DFT results

AM05 predicts that Ta3KRb2O9 (P3m1, No. 156) has a theoretical band gap of 2.07 eV.

DFT-PBEsol predicts that Ti3Ru2Pt (P4/mmm) has a density of states within about 0.2 eV of the Fermi level of 0.926 states/eV per atom.